According to BEEF-vdW, a neutral yttrium monovacancy (site 4 of 4) in ordered YSc0.75In0.25N2 in R3m (48-atom supercell) (remark: doubtful: the moment doesn't fit the electron count, so bands are partly filled on this k-mesh) has a net spin magnetisation per cell of 1.785 μ_B and a largest on-site spin moment of 0.232 μ_B.